Calculated properties

Formula; Case; Method; Remark; Thermochemical threshold energy at 0 K [eV]
the gas-phase dissociative ionization e⁻ + InCl3(OH2) → InCl2(OH2) + Cl⁺ + 2 e⁻; -; r2SCAN-D4//ωB97X-D3(BJ); not checked against measurements; 16.80
the gas-phase dissociative ionization e⁻ + EtC≡CEt → CH3CH2CC⁺ (rearranged) + C2H5 + 2 e⁻; parent molecule: 3-hexyne; ωB97M-V//ωB97X-D3(BJ); -; 12.93
gas-phase dissociative electron attachment e⁻ + GaCl(NMe2) → GaCl + NMe2⁻; -; PBE0-D3(BJ)//ωB97X-D3(BJ); not checked against measurements; 0.41
the gas-phase dissociative ionization e⁻ + MoCp(allyl)(CO) → MoCp(allyl) + CO⁺ + 2 e⁻; -; B2GP-PLYP-D3(BJ)//ωB97X-D3(BJ); "not checked against measurements; a ground state's spin is unsure"; 16.25
the gas-phase dissociative electron attachment e⁻ + SnH3Me → SnH3 + CH3⁻; -; B2GP-PLYP-D3(BJ)//ωB97X-D3(BJ); not checked against measurements; 2.93
the gas-phase dissociative ionization e⁻ + CoF(OH) → Co(OH) + F⁺ + 2 e⁻; -; B2GP-PLYP-D3(BJ)//ωB97X-D3(BJ); "not checked against measurements; an electronic state is unsure"; 22.90
gas-phase dissociative ionization e⁻ + SiH2(py) → SiH2⁺ + pyridine + 2 e⁻; py: pyridine; B2GP-PLYP-D3(BJ)//ωB97X-D3(BJ); not checked against measurements; 10.22
the gas-phase dissociative electron attachment e⁻ + SiMe(NCO) → Si(NCO) + CH3⁻; -; CCSD(T)//ωB97X-D3(BJ); not checked against measurements; 3.06
gas-phase ion-pair formation e⁻ + BCl2(OtBu) → BCl(OtBu)⁺ + Cl⁻ + e⁻; -; ωB97M-V//ωB97X-D3(BJ); not checked against measurements; 7.51
dissociation of an isolated HfS₂ molecule into HfS and S⁻ upon capture of a free electron; -; ωB97M-V//ωB97X-D3(BJ); not checked against measurements; 2.32
gas-phase dissociative ionization e⁻ + SnMe3Br → SnMe3⁺ + Br + 2 e⁻; -; PBE0-D3(BJ)//ωB97X-D3(BJ); not checked against measurements; 9.99
appearance of I⁺ from gaseous TeI₃ under electron impact (co-products: TeI₂ + 2 e⁻); -; CCSD(T)//ωB97X-D3(BJ); not checked against measurements; 10.71
gas-phase dissociative ionization e⁻ + SiMe2(CF3) → SiMe(CF3) + CH3⁺ + 2 e⁻; -; ωB97M-V//ωB97X-D3(BJ); not checked against measurements; 12.33
dissociation of an isolated MoCl₃Br molecule into MoCl₂Br and Cl⁻ upon capture of a free electron; -; PBE0-D3(BJ)//ωB97X-D3(BJ); not checked against measurements; -0.08
the gas-phase dissociative electron attachment e⁻ + RuOF4 → RuOF3 + F⁻; -; PBE0-D3(BJ)//ωB97X-D3(BJ); not checked against measurements; -0.40
the gas-phase dissociative ionization e⁻ + Ta(NEt2)2 → Ta(NEt2)⁺ (rearranged) + NEt2 + 2 e⁻; -; B2GP-PLYP-D3(BJ)//ωB97X-D3(BJ); "not checked against measurements; a ground state's spin is unsure"; 10.43